Simulation summary

Li3VS4 (space group P-43m) was studied in r²SCAN+rVV10, where its formation energy equals -1.23 eV per atom.

Rb2BeGeO4 (space group I-4) was studied in r2SCAN, where its formation energy equals -2.14 eV per atom.

Within PBE, CsAu2Ge2 (space group I4/mmm) is found to have a formation energy of -0.15 eV per atom.

Within r2SCAN, Co2Ni4Zn3 (space group P2/m) is found to have a formation energy of -0.11 eV per atom.

Within r²SCAN+U+rVV10, CrFO (space group Pmmn) is found to have a formation energy of -2.64 eV per atom.

GaLaPd2 (space group Pnma) was studied in r2SCAN, where its formation energy equals -0.90 eV per atom.

Al2O15Re2V2 (space group R32) was studied in r2SCAN, where its formation energy equals -2.36 eV per atom.

Within r²SCAN+rVV10, BaBiClO2 (space group Cmcm) is found to have a formation energy of -2.31 eV per atom.

Within r²SCAN+rVV10, IrNaS2 (space group R-3m) is found to have a formation energy of -0.84 eV per atom.

GaPSZn (space group R3m) was studied in r²SCAN+rVV10, where its formation energy equals -0.72 eV per atom.

Pd2ScSi2 (space group I4/mmm) was studied in r2SCAN, where its formation energy equals -0.84 eV per atom.

Within HSE06, BeTe2Zn (space group Pmc21) is found to have a formation energy of -0.54 eV per atom.

Ba2CaH7Na (space group P1) was studied in r2SCAN, where its formation energy equals -0.50 eV per atom.

Within r2SCAN, LiO4ScSi (space group Pnma) is found to have a formation energy of -3.23 eV per atom.

OsZn4 (space group P-3m1) was studied in PBEsol, where its formation energy equals 0.13 eV per atom.

Within r2SCAN, AgF2K (space group R-3m) is found to have a formation energy of -2.02 eV per atom.